{"formula": "CoBeB", "sg": "Cmcm", "xc": "r2SCAN", "E_form [eV per atom]": -0.21}
{"formula": "I", "sg": "P-1", "xc": "r2SCAN+D3", "E_form [eV per atom]": 0.03}
{"formula": "Ba2(CN2)Cl2", "sg": "Cmce", "xc": "PBE", "E_form [eV per atom]": -1.54}
{"formula": "LaCu2O4", "sg": "I4_1/a", "xc": "r2SCAN", "E_form [eV per atom]": -1.85}
{"formula": "Rb4Te", "sg": "Pm-3m", "xc": "PBE", "E_form [eV per atom]": -0.51}
{"formula": "Tl3Fe4F13", "sg": "I4/mmm", "xc": "r2SCAN", "E_form [eV per atom]": -2.30}
{"formula": "LaHBr2", "sg": "P6_3/mmc", "xc": "rev-vdW-DF2", "E_form [eV per atom]": -1.65}
{"formula": "BaPd3Pb2", "sg": "P6mm", "xc": "r2SCAN", "E_form [eV per atom]": -0.49}
{"formula": "KLi2Bi", "sg": "Pmmn", "xc": "r2SCAN", "E_form [eV per atom]": -0.61}
{"formula": "Cs3TlCl6", "sg": "R-3c", "xc": "r2SCAN+rVV10", "E_form [eV per atom]": -1.84}
{"formula": "NiAsS", "sg": "P2_13", "case": "NSP calculation", "xc": "r2SCAN", "E_form [eV per atom]": -0.38}
{"formula": "Ti2AlSi", "sg": "I4/mmm", "xc": "PBE", "E_form [eV per atom]": -0.49}
{"formula": "Cs2Tl7F9", "sg": "P3", "xc": "r2SCAN", "E_form [eV per atom]": -2.06}
{"formula": "MgWPt6", "sg": "Fm-3m", "xc": "r2SCAN", "E_form [eV per atom]": -0.47}
{"formula": "Pb7S2I3Br7", "sg": "Pm", "xc": "PBE", "E_form [eV per atom]": -0.76}
{"formula": "K3NbO4", "sg": "I-42m", "xc": "r2SCAN", "E_form [eV per atom]": -2.35}
{"formula": "CaBe2N2", "sg": "I4/mcm", "xc": "r2SCAN+rVV10", "E_form [eV per atom]": -1.29}
{"formula": "CsNp2O7", "sg": "P4/nmm", "xc": "r2SCAN", "E_form [eV per atom]": -2.71}
{"formula": "KGe2Cl5", "sg": "I4/mcm", "xc": "r2SCAN+rVV10", "E_form [eV per atom]": -1.32}
{"formula": "La3InC", "sg": "Pm-3m", "xc": "r2SCAN+rVV10", "E_form [eV per atom]": -0.46}
{"formula": "MgB2O4", "sg": "Pbcn", "xc": "PBE0", "E_form [eV per atom]": -2.60}
{"formula": "Fe2RhSi", "sg": "P4_2/mmc", "xc": "r2SCAN", "E_form [eV per atom]": -0.40}
{"formula": "TlLuSe2", "sg": "P63/mmc", "xc": "r2SCAN+rVV10", "E_form [eV per atom]": -1.55}
{"formula": "Mn5SiC", "sg": "Cmcm", "xc": "r2SCAN", "E_form [eV per atom]": -0.18}
{"formula": "MgRuRhSb", "sg": "P4/nmm", "xc": "r2SCAN", "E_form [eV per atom]": -0.43}
{"formula": "SmAsTe", "sg": "Pnma", "xc": "r2SCAN+rVV10", "E_form [eV per atom]": -1.44}
{"formula": "CaLaIr3Al", "sg": "P-6m2", "xc": "r2SCAN", "E_form [eV per atom]": -0.75}
{"formula": "VW9", "sg": "I4/mmm", "xc": "r2SCAN", "E_form [eV per atom]": -0.05}
{"formula": "CoMnRh2O6", "sg": "R3", "xc": "r2SCAN+U", "E_form [eV per atom]": -1.30}
{"formula": "LaCuTc2O6", "sg": "R32", "xc": "r2SCAN", "E_form [eV per atom]": -1.94}
{"formula": "BeCN2", "sg": "P4_2/mmc", "xc": "r2SCAN", "E_form [eV per atom]": -0.53}
{"formula": "Rh3Al4", "sg": "P4/mmm", "xc": "PBE", "E_form [eV per atom]": -0.91}